Crystal & Space group & Case & Functional & Result \\
\hline
Heusler SnFeCo$_{2}$ & Fm$\bar{3}$m & - & PBEsol+DMFT at 600 K with a fixed double counting & DMFT magnetic-ion character of the band-edge states (lesser of the two edge values, 0 if there is no gap or a broad band defines it) 0.00 %; average long-lived magnetic moment of the Fe atoms from DMFT 2.64 Bohr magnetons \\
α-Ta$_{2}$C & - & double counting: fixed, bands: r2scan, kelvin: 600 & r²SCAN+DMFT at 600 K with a fixed double counting & DMFT magnetic-ion character of the band-edge states (lesser of the two edge values, 0 if there is no gap or a broad band defines it) 0.00 % \\